DFT results

* ε-Ti2N (P42/mnm): DFT (r2SCAN) resistivity–mean free path product 13.0 10⁻¹⁶ Ω m², (ρλ)_min (best transport axis) 7.4 10⁻¹⁶ Ω m², worst-axis ρλ product 20.7 10⁻¹⁶ Ω m², net transport spin polarization along the majority-spin direction 0.00 %
* KLiBa2B12Se2 (C2221): DFT (r2SCAN) enthalpy of formation -0.7 eV per atom
* triclinic ZnGa23Nb5PO48 (No. 1): DFT (r2SCAN) volume per atom 11 Å3/atom
* Zr2Ge3 (Immm), no spin: DFT (r2SCAN) enthalpy of formation -0.7 eV per atom